First-principles data

1. amorphous InGaZnO4 (cooled at 270 K/ps), O vacancy (charge +1; the missing O was bonded to 1 In and 2 Zn; nearest metals Zn at 1.7 Å, In at 1.9 Å, Zn at 2.3 Å, In at 3.3 Å and Zn at 3.3 Å): HSE06 on r2SCAN geometries (remark: not checked against measurements; a learned potential made the glass; it may ionize in a larger cell; this form is never the stable one in HSE06) standard deviation of the complete electron paramagnetic resonance line shape from hyperfine coupling to indium, gallium and hydrogen nuclei 436.7 mT, second-moment width √M_2 of the full In, Ga and H ESR hyperfine envelope omitting the nucleus with the largest share of M_2 15.7 mT, spin delocalization (participation ratio, fraction of the ~170-atom cell) 0.034